{"compound": "BiSbTe3", "space_group": "P2/m", "system": "substitutional Ag on the Sb site, ordered phase of the alloy", "method": "r2SCAN+rVV10", "nearest-neighbor Ag-Te distance (charge state -2) [Å]": 2.73, "distance of the Ag atom from the lattice site, charge -2 [Å]": 1.02}
{"compound": "Mg3CdTe4", "space_group": "P-43m", "system": "Ag on Mg's site, an ordered alloy", "method": "DFT-HSE06", "nearest-neighbor Ag-Te distance (charge state +1) [Å]": 2.75, "distance of the Ag atom from the lattice site, charge +1 [Å]": 0.09}